orthorhombic LaPdNi4 in #65 | MACE-MPA-0 (machine-learned potential) | K0: 117 GPa
monoclinic MnCu2SnTe3Se in #8 | SevenNet-0 (machine-learned potential) | K0: 46 GPa
orthorhombic CsKAuAs in #40 | GGA-PBEsol | K0: 20 GPa
Ba7SrO8 in P-6m2 | GGA-PBEsol | K0: 78 GPa
Ru3Rh2Ag in P3m1 | GGA-PBEsol | K0: 267 GPa
tetragonal MnZnS2 in #115 | LDA+U | K0: 33 GPa
trigonal MgCdZnSe3 in #156 | MACE-MPA-0 (machine-learned potential) | K0: 46 GPa
tetragonal Be2MgCdSe4 in #82 | HISS | K0: 66 GPa
orthorhombic W5Ag in #65 | HISS | K0: 296 GPa
rhombohedral In4AlAsSb4 in #160 | PET-OMat-S (machine-learned potential) | K0: 40 GPa
orthorhombic Ru2IrAg in #47 | MACE-MPA-0 (machine-learned potential) | K0: 203 GPa
tetragonal Ba2Mg2P2O in #139 | GGA-PBEsol | K0: 46 GPa
hexagonal CrCo2 in #194 | GGA-PBEsol | K0: 279 GPa
tetragonal AuNi2Sn in #123 | GGA-PBEsol | K0: 173 GPa
triclinic CuAgIn2Se2Te2 in #1 | PET-OMat-S (machine-learned potential) | K0: 44 GPa
tetragonal ordered InAs0.8Sb0.2 in #119 | PET-OMat-S (machine-learned potential) | K0: 45 GPa
cubic CsVF3 | HISS | K0: 73 GPa
orthorhombic TaNbMo2P4 in #25 | PET-OMAD-S (machine-learned potential) | K0: 201 GPa
cubic CdY2Ag in #225 | r²SCAN | K0: 67 GPa
monoclinic CaZrP2O8 in #12 | MACE-MPA-0 (machine-learned potential) | K0: 62 GPa
monoclinic BaSe2S in #9 | GGA-PBEsol | K0: 19 GPa
MgZnI3Br in P1 | rVV10 | K0: 10 GPa
MgIrZn2 in P4/mmm | HSE06 | K0: 125 GPa
trigonal In3GaSb2As2 in #156 | PET-MAD-S 1.6 (machine-learned potential) | K0: 49 GPa
CGe2Si2 in Imm2 | PET-OMAD-S (machine-learned potential) | K0: 107 GPa
tetragonal ScCuSe2 in #113 | GGA-PBEsol | K0: 73 GPa
rhombohedral ordered AlAs0.2Sb0.8 in #160 | GGA-PBEsol | K0: 56 GPa
orthorhombic ordered Al0.5In0.5Sc in #47 | HSE06 | K0: 77 GPa
rhombohedral Rb3YCl6 in #148 | HISS | K0: 14 GPa
Ca3Ag2Al in P4/mmm | MACE-MPA-0 (machine-learned potential) | K0: 34 GPa
trigonal Cd2Al2Se5 in #164 | LDA | K0: 42 GPa
trigonal SrCa2Sb2 in #164 | GGA-PBEsol | K0: 32 GPa